{"compound": "amorphous In-Ga-Zn-O (In:Ga:Zn = 3:1:1)", "system": "O atom (bonded to 3 In and 1 Zn at 2.10 to 2.24 Å), quenched, defect-free, sample ID 5", "method": "HSE06 on r²SCAN geometries", "remark": "such values missed their lab check; a learned potential made the glass", "¹⁷O quadrupole coupling constant (C_Q) [MHz]": -1.95}
{"compound": "amorphous indium gallium oxide with an atomic In:Ga ratio of 1:1", "system": "O atom (bonded to 3 In and 1 Ga; 2.78 Å from the defect) at an O vacancy holding two H (charge 0; as two H on metals; the missing O was bonded to 2 In and 1 Ga; nearest metals Ga at 1.7 Å, In at 2.2 Å, In at 2.2 Å, In at 3.6 Å and Ga at 3.7 Å)", "method": "LAK on r²SCAN geometries", "remark": "such values missed their lab check; a learned potential made the glass", "¹⁷O quadrupole coupling constant (C_Q) [MHz]": -2.47}
{"compound": "amorphous indium zinc oxide with an atomic In:Zn ratio of 2:1", "system": "O atom (bonded to 3 In and 1 Zn; 3.76 Å from the defect) at an O vacancy (charge +2; the missing O was bonded to 3 In and 1 Zn; nearest metals Zn at 2.0 Å, In at 2.4 Å, In at 2.5 Å, In at 2.6 Å and In at 3.3 Å)", "method": "HSE06 on r²SCAN geometries", "remark": "such values missed their lab check; a learned potential made the glass", "¹⁷O quadrupole coupling constant (C_Q) [MHz]": -1.83}
{"compound": "amorphous Ga-Zn oxide (Ga:Zn = 2:1)", "system": "O atom (bonded to 2 Ga and 2 Zn at 1.81 to 2.31 Å), defect-free, quenched sample 3", "method": "HSE06 on r²SCAN geometries", "remark": "such values missed their lab check; a learned potential made the glass", "¹⁷O quadrupole coupling constant (C_Q) [MHz]": 3.95}
{"compound": "amorphous In-Ga-Zn-O (In:Ga:Zn = 2:1:1)", "system": "O atom (bonded to 2 In and 1 Ga; to 3 In and 1 Ga without the defect; 3.12 Å from the defect) at interstitial H (charge -1; as a hydroxyl; nearest metals Ga at 2.2 Å, Zn at 2.3 Å, In at 2.4 Å, In at 3.0 Å and In at 3.0 Å)", "method": "r2SCAN", "remark": "such values missed their lab check; a learned potential made the glass; it may ionize in a larger cell; metals trap two of the electrons, and in HSE06 such forms are almost never as stable as charge +1; the sign means little, as η is near 1", "¹⁷O quadrupole coupling constant (C_Q) [MHz]": -4.20, "electric-field-gradient (EFG) asymmetry η": 0.95}
{"compound": "amorphous In-Ga-Zn-O (In:Ga:Zn = 2:3:1)", "system": "O atom (bonded to 2 In and 2 Zn; 3.07 Å from the defect) at interstitial H (charge +1; as a hydroxyl; nearest metals Ga at 2.6 Å, Zn at 2.6 Å, In at 2.7 Å, In at 2.7 Å and In at 2.7 Å)", "method": "HSE06 on r²SCAN geometries", "remark": "such values missed their lab check; a learned potential made the glass; the structure isn't a minimum in HSE06; includes a lasting rearrangement of the glass", "¹⁷O quadrupole coupling constant (C_Q) [MHz]": 3.21}
{"compound": "amorphous indium gallium oxide with an atomic In:Ga ratio of 3:1", "system": "O atom (bonded to 4 In at 2.10 to 2.33 Å), quenched, defect-free, sample ID 6", "method": "HSE06 on r²SCAN geometries", "remark": "such values missed their lab check; a learned potential made the glass", "¹⁷O quadrupole coupling constant (C_Q) [MHz]": 1.64}
{"compound": "amorphous In-Ga-Zn oxide (In:Ga:Zn = 2:1:3)", "system": "O atom (bonded to 1 In and 3 Zn; 3.38 Å from the defect) at an O vacancy holding one H (charge +1; as H on metal; the missing O was bonded to 1 In, 1 Ga and 2 Zn; nearest metals Zn at 1.8 Å, Zn at 1.9 Å, In at 2.2 Å, Ga at 2.3 Å and Zn at 3.4 Å)", "method": "r2SCAN", "remark": "such values missed their lab check; a learned potential made the glass", "¹⁷O quadrupole coupling constant (C_Q) [MHz]": 2.55, "electric-field-gradient (EFG) asymmetry η": 0.85}
{"compound": "amorphous In-Ga-Zn oxide (In:Ga:Zn = 4:1:1)", "system": "O atom (bonded to 2 In and 1 Ga at 1.85 to 2.19 Å), defect-free, quenched sample 6", "method": "HSE06 on r²SCAN geometries", "remark": "such values missed their lab check; a learned potential made the glass", "¹⁷O quadrupole coupling constant (C_Q) [MHz]": 3.87}
{"compound": "amorphous indium zinc oxide with an atomic In:Zn ratio of 1:5", "system": "O atom (of a hydroxyl; neighbours Zn at 2.03 Å (which has 4 O), Zn at 2.04 Å (4 O), In at 2.42 Å (6 O); H at 1.001 Å; 1.0 Å from the defect) at interstitial H (charge -1; as a hydroxyl; nearest metals Zn at 2.4 Å, Zn at 2.4 Å, In at 2.6 Å, Zn at 2.7 Å and In at 2.9 Å)", "method": "LAK on r²SCAN geometries", "remark": "such values missed their lab check; a learned potential made the glass; it may ionize in a larger cell; metals trap two of the electrons, and in HSE06 such forms are almost never as stable as charge +1", "¹⁷O quadrupole coupling constant (C_Q) [MHz]": -3.93, "electric-field-gradient (EFG) asymmetry η": 0.37}
{"compound": "amorphous In-Ga-Zn-O (In:Ga:Zn = 1:4:1)", "system": "O atom (bonded to 1 In, 1 Ga and 1 Zn; 3.31 Å from the defect) at an O vacancy holding one H (charge +1; as H on metal; the missing O was bonded to 1 In, 1 Ga and 1 Zn; nearest metals Ga at 1.9 Å, In at 2.2 Å, Zn at 2.2 Å, Ga at 3.4 Å and Ga at 3.6 Å)", "method": "r2SCAN", "remark": "such values missed their lab check; a learned potential made the glass", "¹⁷O quadrupole coupling constant (C_Q) [MHz]": 6.05, "electric-field-gradient (EFG) asymmetry η": 0.18}
{"compound": "amorphous gallium zinc oxide with an atomic Ga:Zn ratio of 1:1", "system": "O atom (bonded to 2 Ga and 1 Zn; to 3 Ga and 1 Zn without the defect; 3.12 Å from the defect) at an O vacancy (charge +2; the missing O was bonded to 2 Ga and 1 Zn; nearest metals Zn at 1.6 Å, Ga at 2.2 Å, Ga at 2.6 Å, Zn at 3.2 Å and Ga at 3.3 Å)", "method": "LAK on r²SCAN geometries", "remark": "such values missed their lab check; a learned potential made the glass; includes a lasting rearrangement of the glass", "¹⁷O quadrupole coupling constant (C_Q) [MHz]": 3.64}
{"compound": "amorphous gallium zinc oxide with an atomic Ga:Zn ratio of 1:2", "system": "O atom (bonded to 2 Ga and 1 Zn; 3.06 Å from the defect) (the higher in coupling of 2 such) at interstitial H (charge +1; as a hydroxyl; nearest metals Zn at 2.4 Å, Zn at 2.5 Å, Ga at 2.6 Å, Zn at 2.7 Å and Ga at 3.4 Å)", "method": "HSE06 on r²SCAN geometries", "remark": "such values missed their lab check; a learned potential made the glass; includes a lasting rearrangement of the glass", "¹⁷O quadrupole coupling constant (C_Q) [MHz]": 6.52}
{"compound": "amorphous Ga-Zn oxide (Ga:Zn = 5:1)", "system": "O atom (bonded to 3 Ga; 3.77 Å from the defect) at interstitial H (charge +1; as a hydroxyl; nearest metals Ga at 2.3 Å, Zn at 2.3 Å, Ga at 2.6 Å, Ga at 2.7 Å and Ga at 2.8 Å)", "method": "LAK on r²SCAN geometries", "remark": "such values missed their lab check; a learned potential made the glass; includes a lasting rearrangement of the glass", "¹⁷O quadrupole coupling constant (C_Q) [MHz]": 5.37}
{"compound": "amorphous In-Zn oxide (In:Zn = 5:1)", "system": "O atom (bonded to 4 In at 2.10 to 2.54 Å), defect-free, quenched sample 4", "method": "r2SCAN", "remark": "such values missed their lab check; a learned potential made the glass", "¹⁷O quadrupole coupling constant (C_Q) [MHz]": -2.29, "electric-field-gradient (EFG) asymmetry η": 0.85}
{"compound": "amorphous indium zinc oxide with an atomic In:Zn ratio of 1:2", "system": "O atom (bonded to 4 Zn; to 1 In and 3 Zn without the defect; 2.72 Å from the defect) at interstitial H (charge -1; as a hydroxyl; nearest metals Zn at 2.5 Å, Zn at 2.6 Å, Zn at 2.7 Å, Zn at 2.8 Å and Zn at 2.9 Å)", "method": "HSE06 on r²SCAN geometries", "remark": "such values missed their lab check; a learned potential made the glass; it may ionize in a larger cell; metals trap two of the electrons, and in HSE06 such forms are almost never as stable as charge +1; includes a lasting rearrangement of the glass; the sign means little, as η is near 1", "¹⁷O quadrupole coupling constant (C_Q) [MHz]": 3.37}